Calculated properties

## In₂CdSe₄ (P4̄2m, no. 111)
DD-RSH-CAM with spin-orbit coupling results
theoretical excess of the least direct gap over the band gap by DD-RSH-CAM: 0.00 eV

## CaCu5-type Ni₅La
DFT (PBE) results
energy of formation: -0.3 eV per atom
lab value: formation enthalpy = -158.9 kJ/mol (CaCu5 type)

## LuMgV2O6 (P1)
HSE06 hybrid DFT results
largest atomic moment: 1.46 μB
magnetisation: 0.33 T
lead of parallel spins over the best other order: 0.0 meV per magnetic atom

## Tl₃SbSe₃ (R3m, no. 160)
optB86b-vdW results
density: 7.36 g/cm³
energy above competing phases: 130 meV/atom

## MnAu2O4 (I41/a)
r2SCAN+U results
density: 9.96 g/cm³
energy above competing phases: 92 meV/atom

## Mg3NiO4 (P4/mmm)
r2SCAN+U+rVV10 results
largest atomic moment: 1.66 μB
magnetisation: 0.00 T
lead of parallel spins over the best other order: -86 meV per magnetic atom

## Hf2InC MAX phase (P63/mmc)
r2SCAN meta-GGA results
shear modulus: 101 GPa
Young's modulus: 244 GPa

## MnHf3N3 (P4/mmm), compare: mixture
PBEsol against the same mixture results
energy in PBEsol above the mixture of its competing phases: 15 meV per atom